First-principles data

crystal; space group; theory; remark; result
CdHg2ZnTe4; R3m; PBEsol; -; "shear modulus (VRH average) 15.32 GPa; polycrystalline Young's modulus (Hill) 41.09 GPa; elastic stiffness c11 66.67 GPa; elastic stiffness c12 32.66 GPa; elastic stiffness c13 28.85 GPa; elastic stiffness c33 74.44 GPa"
H6MgSr2; P-3m1, No. 164; LDA; doubtful; directionally averaged hole effective mass (harmonic mean) 0.462 m₀